Simulation summary

DFT (r2SCAN) gives the (11-20) surface of La3WO6(BO3) (P63) (ending in La over La and 2 O) an outward relaxation of surface La atoms relative to the slab center of -0.36 Å.
DFT (r2SCAN) gives the (110) surface of Sr2CrReO6 (Fm-3m) (ending in half a plane of O over Sr2CrReO2) an outward relaxation of surface O atoms relative to the slab center of -0.16 Å.
DFT (r2SCAN) predicts that the (10-11) KLaFeC6N6 surface (#163) (terminated by half a plane of FeN2, with K beneath) has an outward relaxation of surface Fe atoms relative to the slab center of -0.44 Å and an outward relaxation of surface N atoms relative to the slab center of -0.91 Å.
DFT (r2SCAN) predicts that the (001) Co2La5 surface (#15) (Co-terminated, with La beneath) has an outward relaxation of surface Co atoms relative to the slab center of -0.26 Å.
DFT (r2SCAN) gives the (31-42) Sr7ZrB6O18 surface (#148) (terminated by 2 O, with O beneath) an outward relaxation of surface O atoms relative to the slab center of -0.52 Å.
DFT (r2SCAN) gives the (10-10) SnAuNd surface (#186) (terminated by half a plane of Nd, with AuSn beneath) an outward relaxation of surface Nd atoms relative to the slab center of -0.43 Å.
r2SCAN+rVV10 gives the (101) Sn2Se3 surface (#62) (Sn-terminated, with half a plane of Se and Se beneath) an outward relaxation of surface Sn atoms relative to the slab center of -0.12 Å.
DFT (r2SCAN) predicts that the (001) PdSr surface (#63) (PdSr-terminated, with PdSr beneath) has an outward relaxation of surface Pd atoms relative to the slab center of -0.15 Å and an outward relaxation of surface Sr atoms relative to the slab center of 0.02 Å.
DFT (r2SCAN) gives the (100) kroehnkite Na2Cu(SO4)2·2H2O surface (terminated by half a plane of CuO2, with H beneath) an outward relaxation of surface O atoms relative to the slab center of -0.15 Å and an outward relaxation of surface Cu atoms relative to the slab center of -0.46 Å.
DFT (r2SCAN) predicts that the (010) SmAsS surface (#62) (SmAsS-terminated, with SmAsS beneath) has an outward relaxation of surface Sm atoms relative to the slab center of -0.28 Å, an outward relaxation of surface As atoms relative to the slab center of 0.00 Å and an outward relaxation of surface S atoms relative to the slab center of 0.15 Å.
r2SCAN+U predicts that the (001) Dy2CoS2O14Te2 surface (#2) (Dy-terminated, with O beneath) has an outward relaxation of surface Dy atoms relative to the slab center of -0.50 Å.
DFT (r2SCAN) gives the (111) Li4GeO4 surface (#63) (Li-terminated, with O and 2 Li beneath) an outward relaxation of surface Li atoms relative to the slab center of -0.42 Å.